Simulation summary

formula, space group, system, method, remark, result
a-TiO2 with a surface OH coverage of 4.1 per nm², -, "reaction Mo(CO)6 → Mo(CO)5* + CO, lateral cell area 1.46 nm², under 10 Pa of gas", transition-state theory on ωB97M-V//r²SCAN+rVV10, r2SCAN+rVV10 missed its lab check on sticking probabilities; one patch of a glass that a learned potential made, "log10 of the net rate per site in s⁻¹, ignoring competing reactions (150 °C) -7.7; log10 of the net rate per site in s⁻¹, ignoring competing reactions (250 °C) -6.3; log10 of the net rate per site in s⁻¹, ignoring competing reactions (350 °C) -5.3; log10 of the net rate per site in s⁻¹, ignoring competing reactions (450 °C) -4.6"
"Cl-substituted hydroxylated α-Al2O3(0001), initially 15.3 bridging OH per nm², with 5.1 per nm² of them replaced by Cl", -, 1.37 nm² slab cell, HSE06//r²SCAN+rVV10, "a rebuilt layer, which a real surface needn't reach", highest occupied level of the slab (relative to vacuum) -8.67 eV; lowest unoccupied level of the slab (relative to vacuum) -2.73 eV
cubic diamond (C), -, "Ca_C, charge state -1, 1 unpaired electron, free-carrier scattering neglected, defect concentration 1 × 10²⁰ cm⁻³", r²SCAN + T-matrix and Boltzmann transport, this method missed its lab check on dopants that give free carriers; leaves out scattering by the defect's spin or reorientation, reduction of the lattice thermal conductivity at 300 K 81 %; added thermal resistivity at 300 K 1.8 m K/kW
the gas-phase dissociative ionization e⁻ + GaCl2(Me-amd) → GaCl(Me-amd) + Cl⁺ + 2 e⁻, -, "Me-amd: N,N'-dimethylacetamidinato", ωB97M-V//ωB97X-D3(BJ), not checked against measurements, thermochemical threshold energy at 0 K 17.51 eV
"adsorption structure of B2H6 on bare, non-hydroxylated m-HfO2(-111)", -, "coverage 0.76 per nm², reacted: 1 of its B on 1 O, 3 of its H on 1 Hf, 1 of its B on 1 Hf, rearranged, and in the adsorbate 1 B-H bond opened", r²SCAN+rVV10, not checked against measurements; other products may be lower, reactive adsorption energy from the gas (negative if exothermic) -1.85 eV
rutile-phase TiO2 containing 2 Ga in place of Ti and 1 vacant O site per 8 formula units, -, "most energetically favorable configuration examined, (110) film epitaxially constrained to the IrO2 lattice, symmetry P1", DD-PBE0 on r²SCAN+rVV10 geometries, not checked against measurements; for one orientation of the dopants, computed band gap 3.46 eV
cubic BAs, -, "Cr_B, neutral charge state, spin moment 3 μB, defect density 1×10²⁰ cm⁻³, within the RTA at 300 K", PBEsol (partly with r²SCAN force constants) + T-matrix and Boltzmann transport, "the same calculation in r2SCAN missed its lab check; leaves out scattering by the defect's spin or reorientation; from a small supercell, whose images affect the defect strongly; rough, as an atom is too loosely held to be harmonic", phonon frequency (below which 50% of the heat is carried) 5.6 THz; phonon mean free path (below which 50% of the heat is carried) 53 nm
a-InGaZnO (In:Ga:Zn = 2:1:2), -, "O atom (bonded to 2 In and 2 Zn; 3.11 Å from the defect) at interstitial H (charge -1; as a hydroxyl; nearest metals Zn at 2.4 Å, Zn at 2.4 Å, Zn at 2.6 Å, In at 2.9 Å and In at 3.0 Å)", DFT (r2SCAN), "such values missed their lab check; a learned potential made the glass; it may ionize in a larger cell; metals trap two of the electrons, and in HSE06 such forms are almost never as stable as charge +1; includes a lasting rearrangement of the glass; the sign means little, as η is near 1", quadrupole coupling C_Q of ¹⁷O 3.06 MHz; field-gradient asymmetry η 0.96
gas-phase dissociative ionization e⁻ + Ga(C5Me5)Me → GaMe + C5Me5⁺ + 2 e⁻, -, -, PBE0-D3(BJ)//ωB97X-D3(BJ), not checked against measurements, thermochemical threshold energy at 0 K 7.80 eV
SiH2OC(CH3)(CHC(CH3)(O)) adsorbed on Ru(0001), -, -, rev-vdW-DF2, -, O-Si bond length within the adsorbate 1.75 Å; longest Si-H bond length within the adsorbate 1.79 Å
Ti_Hf substitutional defect in the TiN(001)/m-HfO2(010)/TiN(001) heterostructure with 7.5 O/nm² in excess, -, "distance 2.9 Å to the electrode's outermost atomic plane, interface 1, bonds to 7 O, 9.4×10¹³ cm⁻²", DFT (PBEsol), one site in one model; only its sign was checked against measurements, shift of the electron barrier (positive if the effective work function rises) 0.08 eV
amorphous InGaZnO4 of low density (4.75 g/cm³), -, "O atom (neighbours In at 2.07 Å (which has 5 O), Zn at 2.13 Å (5 O), In at 2.22 Å (5 O), In at 2.27 Å (5 O)), defect-free, quenched sample 1, 1 eV broadening, energy scale calibrated to ZnO's measured peak", r²SCAN with a full core hole, not checked against measurements; a learned potential made the glass, peak cross-section of the O K-edge absorption (1st of 4 peaks) 0.91 Mb; peak cross-section of the O K-edge absorption (2nd of 4 peaks) 0.82 Mb; peak cross-section of the O K-edge absorption (3rd of 4 peaks) 0.43 Mb; peak cross-section of the O K-edge absorption (4th of 4 peaks) 0.42 Mb
SiO2 on Si0.75Ge0.25(110) biaxially strained to the Si lattice constant, -, Si atom (bonded to 4 Si at 2.34 to 2.35 Å; 2.6 Å from the defect's centre; 6.5 Å into the Si0.75Ge0.25 from the interface) at interstitial H (charge -1; 8.5 Å into the Si0.75Ge0.25 from the interface) in a stack, hybrid DFT (HSE06), one small model of the interface, intrinsic-atomic-orbital (IAO) charge of Si (ground state) -0.02 e
wet chemical oxidation of the Si-Si bond in silicon (cluster model Si(SiH3)(OH)2-SiH3) by aqueous HO2⁻, -, "stepwise oxidation mechanism, 3 additional explicit waters, etchant concentration 1 mol/L", ωB97M-V/SMD//B3LYP-D4, this method missed its lab check, gas-phase electronic part of the Gibbs energy barrier at 25 °C 33.7 kJ/mol; continuum solvation part of the Gibbs energy barrier at 25 °C -11.6 kJ/mol; zero-point part of the Gibbs energy barrier at 25 °C 0.9 kJ/mol; thermal enthalpy part of the Gibbs energy barrier at 25 °C -2.1 kJ/mol; entropic (-TΔS) part of the Gibbs energy barrier at 25 °C 6.3 kJ/mol
gas-phase ligand exchange Ir(EtCp)(chd) + AlH3 → IrH(chd) + AlH2(EtCp), -, "chd: 1,3-cyclohexadiene", transition-state theory with Eckart tunneling on r²SCAN-D4//ωB97X-D3(BJ), "not checked against measurements; in ωB97M-V at 300 °C it's limited by the products' separation, so only an upper bound", "log10 of the rate constant in cm³ molecule⁻¹ s⁻¹ (100 °C, high-pressure limit) -26.6; log10 of the rate constant in cm³ molecule⁻¹ s⁻¹ (200 °C, high-pressure limit) -22.3; log10 of the rate constant in cm³ molecule⁻¹ s⁻¹ (300 °C, high-pressure limit) -19.5; log10 of the rate constant in cm³ molecule⁻¹ s⁻¹ (400 °C, high-pressure limit) -17.5"
ZrO2, P42/nmc, "tetragonal structure, in shear on (011) along [100], other stresses relaxed", DFT (r2SCAN), -, strain energy (at 5.2% shear strain) 3.2 meV/atom; strain energy (at 7% shear strain) 0.9 meV/atom
gaseous SnOBr, -, name: bromooxotin, binary-encounter-Bethe (BEB) theory on Hartree-Fock orbitals with an ωB97M-V threshold, not checked against measurements, total electron-impact ionization cross section at 100 eV 8.42 Å²; total electron-impact ionization cross section at 200 eV 6.44 Å²; total electron-impact ionization cross section at 500 eV 3.68 Å²; total electron-impact ionization cross section at 1000 eV 2.20 Å²
Cr_Mo point defect in suspended monolayer 2H-MoS2, -, -, dielectric-dependent range-separated hybrid r²SCAN, -, most stable charge with Fermi level in mid gap 0.00 e; highest stable charge 1 e; lowest stable charge -1 e
Ruddlesden-Popper phase Sr5Ti4O13, -, "(001) film at +2% biaxial strain, space group Cmc21", DD-PBE0 on r²SCAN+rVV10 geometries, not checked against measurements, computed band gap 3.68 eV
gas-phase reaction MoOF4 + Si(NH2)4 → MoO(NHSi(NH2)3)F3 + HF, -, second reactant: a molecular model of an amino group; surface modeled: silicon nitride, CCSD(T)//ωB97X-D3(BJ) (ωB97X-V for some structures), "not checked against measurements; the new group bends back onto the metal, which a surface may not allow", reaction enthalpy at 298 K -35.0 kJ/mol
bare W(100), -, "one impact of a neutral 25 eV He atom, incident along the normal, on a line that passes 0.42 Å from W at the top and 1.76 Å from W 1.5 Å below the top, slab at 0 K, depths below the host's highest atom, negative above it", r²SCAN molecular dynamics, "one trajectory, not a mean", kinetic energy of the slab (at 13 fs) 1.51 eV; kinetic energy of the slab (at 15 fs) 1.51 eV; kinetic energy of the slab (at 16.9 fs) 1.50 eV; kinetic energy of the slab (at 20.8 fs) 1.44 eV; kinetic energy of the slab (at 22.7 fs) 1.39 eV; kinetic energy of the slab (at 62.9 fs) 0.45 eV
polar orthorhombic ZrO2 (space group 29) with cation-site Y at 6.25% and compensating O vacancies on 1.56% of the O sublattice, -, "(111)-oriented film, ε = -1% (biaxial), one Zr30Y2O63 special quasirandom structure, monodomain, x1 along the long cell axis, x3 along P referenced to fluorite", DFT (r2SCAN), not checked against measurements, elastic constant C11 363 GPa; elastic constant C22 382 GPa; elastic constant C33 379 GPa; elastic constant C23 131 GPa; elastic constant C13 118 GPa; elastic constant C12 150 GPa
gaseous Co(MeCp)(CO)⁺, -, "quartet, cation of: carbonyl(methylcyclopentadienyl)cobalt", ωB97X-D3(BJ), a ground state's spin is unsure, shortest Co-C distance (center to ligand) 1.993 Å; longest Co-C distance (center to ligand) 2.232 Å; C-Co-MeCp angle 140 degrees
interstitial H in amorphous In-Ga-Zn oxide (In:Ga:Zn = 2:1:1), -, 171-atom sample no. 5, HSE06 (relaxed in HSE06) + transition-state theory with r²SCAN prefactors, "a learned potential made the glass; the activation energy is too high, to judge by measurements", "log10 of the defect's diffusivity in cm²/s (charge +1, at 100 °C) -22.4; log10 of the defect's diffusivity in cm²/s (charge +1, at 200 °C) -17.9; log10 of the defect's diffusivity in cm²/s (charge +1, at 300 °C) -15.0; log10 of the defect's diffusivity in cm²/s (charge +1, at 400 °C) -12.9"